## HfO2/SiO2 on Si(110), O atom (bonded to 3 Hf at 2.01 to 2.15 Å; 1.7 Å from the defect's centre; 0.8 Å into the amorphous HfO2 from the SiO2/HfO2 interface nearest the channel's upper face) at an O vacancy (charge +2; 0.6 Å into the amorphous SiO2 from the SiO2/HfO2 interface nearest the channel's upper face) in a stack
PBEsol ΔSCF on HSE06 geometries results
remark: atoms' shifts narrowly missed their lab check; one small model of the interface; includes a wider rearrangement of the stack; a final state kept from drawing electrons into an empty level; includes this model's interface dipole
EB(O 1s) − mean EB(O 1s, interior of defect-free a-SiO₂ on the upper channel face): -0.62 eV
initial-state component of the O 1s BE shift with respect to the mean line in the undefected amorphous SiO₂ on the channel's upper face: 0.43 eV
screening part of the O 1s core-level binding-energy shift vs. the average line in defect-free a-SiO₂ on the channel's upper face: -1.05 eV

## slab of GaN with SiO₂-covered polar faces, O atom (bonded to 1 H at 0.97 Å, 1 Si at 1.69 Å and 1 Ga at 1.95 Å; bonded to the added H; 2.9 Å into the amorphous SiO2 from the interface at the N face (000-1) of GaN) at interstitial H (charge +1; 3.4 Å into the amorphous SiO2 from the interface at the N face (000-1) of GaN) in a stack
HSE06 ΔSCF results
remark: atoms' shifts narrowly missed their lab check; one small model of the interface
O 1s core-level shift (CLS) referenced to the same atom in the defect-free cell: 3.87 eV

## SiO₂/Si(110), O atom (bonded to 2 Si at 1.62 Å with an angle of 127°; 2.2 Å from the defect's centre; 5.3 Å into the amorphous SiO2 from the interface) at a Si dangling bond (backed by three O) with added Cl (charge 0; 4.6 Å into the amorphous SiO2 from the interface) in a stack
HSE06 ΔSCF results
remark: atoms' shifts narrowly missed their lab check; one small model of the interface
O 1s core-level shift (CLS) referenced to the same atom in the defect-free cell: 0.20 eV

## amorphous Ga-Zn-O with Ga:Zn = 1:5, O atom (neighbours Zn at 1.97 Å (which has 4 O), Zn at 1.97 Å (5 O), Zn at 1.98 Å (4 O), Zn at 2.05 Å (5 O); 2.53 Å from the defect) at interstitial H (charge -1; as H on metal; nearest metals Zn at 1.6 Å, Zn at 1.7 Å, Zn at 2.7 Å, Zn at 2.9 Å and Zn at 3.0 Å)
LAK ΔSCF on r²SCAN geometries results
remark: not checked against measurements; a learned potential made the glass; usually not the lowest form at this charge; includes a lasting rearrangement of the glass; without the cell's charged background, about 0.2 eV higher per unit of positive charge
core-electron binding energy shift ΔCEBE of O 1s from the O mean in the defect-free film: -1.01 eV

## monoclinic HfO₂(001) film with Ti₃AlC(001) top and bottom electrodes, O atom (bonded to 1 Al at 1.86 Å and 2 Hf at 2.03 to 2.08 Å; 3.1 Å from the defect's centre; 2.0 Å into the monoclinic HfO2(001) from the electrode's outer plane) at Si on Ti's site (in the electrode's outer plane) in a stack
PBEsol ΔSCF on r²SCAN geometries results
remark: atoms' shifts narrowly missed their lab check; one small model of the interface; atoms move off their sites; the stack's own moments are left out
O 1s core-level shift (CLS) referenced to the same atom in the defect-free cell: 0.13 eV
O 1s initial-state shift referenced to the same atom without the defect: -0.01 eV
ΔEB^final(O 1s), screening term only, vs. the same atom without the defect: 0.14 eV

## hydroxylated anatase TiO₂(001) surface (4.7 terminal OH/nm²), O atom (in C4H13N2OTi; bonded to H and Ti; donating an H bond to O) of the adsorbed product of the step O-Ti(NMe2)3* + OH → O-Ti(NMe2)2(OH)* + NMe2 (earlier: Ti(NMe2)4 binds at O-H and loses NMe2 as HNMe2), θ = 0.78 nm⁻²
PBEsol ΔSCF on r²SCAN+rVV10 geometries results
remark: not checked against measurements; the real surface's full reconstruction is left out; the product may have lower forms
O 1s chemical shift referenced to the oxygen atom bonded to 2 H in the free H₂O molecule: -3.70 eV

## orthorhombic Hf0.5Zr0.5O2(100) on amorphous SiO2, O atom (bonded to 1 Si at 1.63 Å, 1 Zr at 2.05 Å and 1 Hf at 2.77 Å; 4.1 Å from the defect's centre; at the interface) at an O vacancy with added 2 H (charge 0; 0.3 Å into the amorphous SiO2 from the interface) in a stack
HSE06 ΔSCF results
remark: atoms' shifts narrowly missed their lab check; one small model of the interface; the alloy is an ordered stand-in; atoms move off their sites
O 1s CLS referenced to the mean line inside the orthorhombic Hf₀.₅Zr₀.₅O₂ without the defect: 0.34 eV

## hexagonal La₂O₃, V_O–Ge_La pair, charge -1, on the O site with 4 La at 2.37 to 2.45 Å, atom: O with 3 La at 2.29 to 2.33 Å, 3.3 Å from the defect
PBEsol ΔSCF on r²SCAN geometries results
remark: such values missed their lab check
O 1s XPS chemical shift vs. the equivalent site in the defect-free crystal: -0.56 eV
O 1s XPS chemical shift vs. the mean of all oxygen sites in the defect-free crystal: -0.43 eV

## HfZrO₄ in Pc, no. 7, Ta_Hf–La_Zr pair, polar orthorhombic phase, Hf and Zr in alternate (001) planes, charge 0, atom: O with 1 Ta at 1.93 Å, 1 Hf at 2.24 Å and 1 Zr at 2.28 Å, 1.9 Å from the defect
r²SCAN ΔSCF results
remark: such values missed their lab check
O 1s XPS chemical shift vs. the equivalent site in the defect-free crystal: 0.42 eV
O 1s XPS chemical shift vs. the mean of all oxygen sites in the defect-free crystal: 0.20 eV
initial-state contribution to the O 1s core-level shift relative to the same site in the perfect crystal: 0.57 eV
final-state term of the O 1s CLS (referenced to the equivalent site in the defect-free bulk): -0.15 eV

## amorphous HfO2 with 6.7 OH per nm², O atom (in CH4AlO; bonded to H and Al, and to Hf of the surface; accepting an H bond from O, donating an H bond to O) of the adsorbed product of the step O-AlMe2* + H2O → O-AlMe(OH)* + CH4 (earlier: AlMe3 monomer binds at O-H and loses Me as CH4), coverage 0.84 per nm²
PBEsol ΔSCF on r²SCAN+rVV10 geometries results
remark: not checked against measurements; one small patch, and a learned potential made the glass; the product may have lower forms
O 1s chemical shift referenced to the oxygen atom bonded to 2 H in the free H₂O molecule: -3.43 eV

## non-crystalline In–Ga–Zn oxide with [In]:[Ga]:[Zn] = 1:2:1, O atom (of those within 4 Å) whose 1s level changes most at interstitial H (charge -1)
HSE06 ΔSCF on r²SCAN geometries results
remark: not checked against measurements; a learned potential made the glass; without the cell's charged background, about 0.2 eV higher per unit of positive charge; most sites include a lasting rearrangement of the glass; most sites probably have a lower form
O 1s BE shift vs. the defect-free film's O mean (average of the 3 sites with 1 In, 1 Ga, and 1 Zn nearest neighbors): -0.34 eV

## amorphous In-Ga-O with In:Ga = 3:1, O atom (neighbours Ga at 1.88 Å (which has 4 O), In at 2.17 Å (5 O), In at 2.19 Å (6 O), In at 2.29 Å (6 O)), pristine structure from quench run 5
HSE06 ΔSCF on r²SCAN geometries results
remark: not checked against measurements; a learned potential made the glass
core-electron binding energy shift ΔCEBE of O 1s from the O mean in the defect-free film: 0.60 eV

## Al₂O₃/SiO₂ on a (001)-oriented silicon substrate, O atom (bonded to 2 Si at 1.62 to 1.64 Å with an angle of 157°; 1.6 Å from the defect's centre; 0.1 Å into the Si from the Si/SiO2 interface at the channel's upper face) at a Si dangling bond (backed by two Si and one O) (charge 0; spin moment 1 μB; 0.6 Å into the Si from the Si/SiO2 interface at the channel's upper face) in a stack
HSE06 ΔSCF results
remark: atoms' shifts narrowly missed their lab check; one small model of the interface; the mean of any spin-split line
O 1s core-level shift (CLS) referenced to the same atom in the defect-free cell: -0.09 eV

## amorphous In₃GaZn₂O₈ with an amorphous HfO₂ overlayer, O atom (bonded to 1 O at 1.47 Å and 2 Hf at 2.16 to 2.20 Å; bonded to the added O; 0.1 Å into the amorphous HfO2 from the interface) at interstitial O (charge 0; 0.4 Å into the amorphous In3GaZn2O8 from the interface) in a stack
PBEsol ΔSCF on HSE06 geometries results
remark: atoms' shifts narrowly missed their lab check; one small model of the interface
O 1s binding energy shift relative to the average inside the defect-free amorphous HfO₂: 2.14 eV
oxygen 1s chemical shift excluding final-state screening, referred to the average photoemission line inside the amorphous HfO₂ film without the defect: 2.15 eV
final-state relaxation component of the oxygen 1s photoemission shift from the average line inside the amorphous HfO₂ before the defect is introduced: -0.01 eV

## amorphous In-Ga-Zn oxide (In:Ga:Zn = 3:2:1), O atom (neighbours Ga at 1.89 Å (which has 5 O), In at 2.06 Å (5 O), In at 2.20 Å (5 O); 2.24 Å from the defect) at an O vacancy holding one H (charge -1; as H on metal; the missing O was bonded to 2 In and 1 Ga; nearest metals Ga at 1.9 Å, In at 2.3 Å, In at 2.3 Å, In at 3.3 Å and In at 3.5 Å)
LAK ΔSCF on r²SCAN geometries results
remark: not checked against measurements; a learned potential made the glass; it may ionize in a larger cell; metals trap two of the electrons, and in HSE06 such forms are almost never as stable as charge +1; without the cell's charged background, about 0.2 eV higher per unit of positive charge
core-electron binding energy shift ΔCEBE of O 1s from the O mean in the defect-free film: -0.49 eV

## SiO₂ on (110)-oriented Si₀.₇₅Ge₀.₂₅ strained to match the silicon lattice, O atom (bonded to 2 Si at 1.64 Å with an angle of 123°; 2.7 Å from the defect's centre; 3.6 Å into the amorphous SiO2 from the interface) at a Si dangling bond (backed by three O) with added OH (charge 0; 4.5 Å into the amorphous SiO2 from the interface) in a stack
r²SCAN ΔSCF on HSE06 geometries results
remark: atoms' shifts narrowly missed their lab check; one small model of the interface
O 1s core-level shift (CLS) referenced to the same atom in the defect-free cell: 0.36 eV

## m-ZrO₂, Hf_Zr–Hf_Zr pair, charge 0, atom: O with 2 Hf at 2.14 to 2.25 Å and 2 Zr at 2.17 to 2.28 Å, 2.1 Å from the defect
r²SCAN ΔSCF results
remark: such values missed their lab check
O 1s XPS chemical shift vs. the equivalent site in the defect-free crystal: 0.04 eV
O 1s XPS chemical shift vs. the mean of all oxygen sites in the defect-free crystal: 0.26 eV
initial-state contribution to the O 1s core-level shift relative to the same site in the perfect crystal: -0.03 eV
final-state term of the O 1s CLS (referenced to the equivalent site in the defect-free bulk): 0.07 eV

## non-crystalline In–Ga–Zn oxide with [In]:[Ga]:[Zn] = 2:1:3, O atom (neighbours Zn at 2.01 Å (which has 4 O), In at 2.13 Å (5 O), In at 2.16 Å (5 O), In at 2.23 Å (5 O); 2.6 Å from the defect) at an O vacancy holding two H (charge 0; as two H on metals; the missing O was bonded to 3 In and 1 Zn; nearest metals In at 2.0 Å, In at 2.1 Å, Zn at 2.5 Å, In at 2.6 Å and Zn at 3.2 Å)
r²SCAN ΔSCF results
remark: not checked against measurements; a learned potential made the glass
core-electron binding energy shift ΔCEBE of O 1s from the O mean in the defect-free film: 0.06 eV

## amorphous In-Ga-O with In:Ga = 1:2, O atom (neighbours Ga at 1.89 Å (which has 5 O), In at 2.11 Å (5 O), In at 2.14 Å (5 O), In at 2.36 Å (6 O)), pristine structure from quench run 4
r²SCAN ΔSCF results
remark: not checked against measurements; a learned potential made the glass
core-electron binding energy shift ΔCEBE of O 1s from the O mean in the defect-free film: -0.11 eV

## cubic InP in F4̄3m, no. 216, Si_In–O_P pair, charge 0, atom: O with 1 Si at 1.62 Å and 1 In at 2.25 Å, part of the defect
PBEsol ΔSCF on r²SCAN geometries results
remark: such values missed their lab check; one k-point can split like atoms by about 0.3 eV
O 1s core-level binding energy shift relative to substitutional O on the P site in charge state +1: -0.48 eV

## α-Al2O3 in R-3c, Zr on Al's site next to Zr on Al's site, charge 0, atom: O with 2 Al at 1.83 Å and 2 Zr at 2.17 Å, 2.2 Å from the defect
PBEsol ΔSCF on r²SCAN geometries results
remark: such values missed their lab check; the ground state's spin is unsure
O 1s XPS chemical shift relative to the defect-free host: -0.38 eV

## amorphous Al₂O₃ with an amorphous HfO₂ overlayer, O atom (bonded to 4 Hf at 2.06 to 2.51 Å; 2.6 Å from the defect's centre; 4.3 Å into the amorphous HfO2 from the interface) at an O vacancy (charge -2; spin moment 2 μB; 5.1 Å into the amorphous HfO2 from the interface) in a stack
r²SCAN ΔSCF on HSE06 geometries results
remark: atoms' shifts narrowly missed their lab check; one small model of the interface; the mean of any spin-split line; includes a wider rearrangement of the stack
O 1s binding energy shift relative to the average inside the defect-free amorphous HfO₂: -0.42 eV

## adsorbate-free Ir(111), O atom (in C5H7O2; bonded to C, and to Ir of the surface; O-C 1.25 Å, O-surface Ir 2.14 Å) of the adsorbed product of the step Cu(acac)2 → Cu(acac)* + acac*, θ = 0.98 nm⁻²
PBEsol ΔSCF on r²SCAN+rVV10 geometries results
remark: not checked against measurements; the product may have lower forms
XPS chemical shift of O 1s vs. O bonded to 2 H in H₂O(g) (adsorbate-free surface work function added): -2.89 eV

## amorphous Ga-Zn-O with Ga:Zn = 2:1, O atom (of a hydroxyl; neighbours Ga at 1.84 Å (which has 4 O), Ga at 1.93 Å (5 O); H at 1.008 Å; 1.01 Å from the defect) at interstitial H (charge +1; as a hydroxyl; nearest metals Ga at 2.3 Å, Ga at 2.5 Å, Ga at 2.5 Å, Ga at 2.7 Å and Zn at 2.8 Å)
r²SCAN ΔSCF results
remark: a learned potential made the glass; includes a lasting rearrangement of the glass; without the cell's charged background, about 0.2 eV higher per unit of positive charge
core-electron binding energy shift ΔCEBE of O 1s from the O mean in the defect-free film: 1.28 eV